Calculated properties

- NaMg2AlSe4 in I-42m, #121: r2SCAN (remark: doubtful) harmonic mean of the directional hole effective masses 1.643 m_e
- SnMg5Se4Te2 in P3m1: PBEsol+D3 harmonic mean of the directional hole effective masses 1.759 m_e
- 3C-carborundum, ε_biax = +2% in the (111) plane: PBEsol harmonic mean of the directional hole effective masses 0.508 m_e, strain energy 14.27 meV/atom, average in-plane stress (σ_xx + σ_yy)/2 (tensile > 0) 10.91 GPa [expt.: unstrained SiC (3C, F-43m): hole mass 0.45 m_e]
- C9H11ClN2O in P-1, #2: optB88-vdW (remark: doubtful) harmonic mean of the directional hole effective masses 1.970 m_e
- elpasolite cesium sodium scandium chloride: mTASK (remark: doubtful) harmonic mean of the directional hole effective masses 2.044 m_e
- Ba2SrTi3O9 in Amm2: PBEsol (remark: doubtful) harmonic mean of the directional hole effective masses 1.179 m_e
- InGaZnO4 in R3m, +1% biaxial strain in the (10-10) plane: mBJ (remark: doubtful) harmonic mean of the directional hole effective masses 1.755 m_e
- C14H8S2 in P2_1/c, #14, at the lattice parameters of C14H8Se2: r²SCAN+D4 harmonic mean of the directional hole effective masses 4.595 m_e
- NaBaLaBr6 in P3, #143, ε_biax = +0.5% in the (0001) plane: HSE06 (remark: doubtful) harmonic mean of the directional hole effective masses 0.895 m_e
- CsRbOsO4 in I-4: LDA (remark: doubtful) harmonic mean of the directional hole effective masses 9.144 m_e
- C10H10Br2O2 in Cc, #9: MVS (remark: doubtful) harmonic mean of the directional hole effective masses 4.158 m_e
- C4H16B5NO11 in P1, #1, ε_biax = +1.5% in the (001) plane: HSE06+D3 (remark: doubtful) harmonic mean of the directional hole effective masses 8.064 m_e
- BaTi2O5 in C2/m: r2SCAN harmonic mean of the directional hole effective masses 3.204 m_e
- TlSr2BiO5 in Immm, #71: LAK harmonic mean of the directional hole effective masses 1.179 m_e
- Mg2Ti2Ir2InAl in P-4m2, +1% biaxial strain in the (001) plane: PBEsol harmonic mean of the directional hole effective masses 0.679 m_e, median photon energy of the optical transitions 2.358 eV, strain energy 1.191 meV/atom, average in-plane stress (σ_xx + σ_yy)/2 (tensile > 0) 1.281 GPa
- Cd3STe2 in Imm2, #44, ε_biax = -1% in the (001) plane: LDA harmonic mean of the directional hole effective masses 0.130 m_e, strain energy 0.907 meV/atom, average in-plane stress (σ_xx + σ_yy)/2 (tensile > 0) -0.473 GPa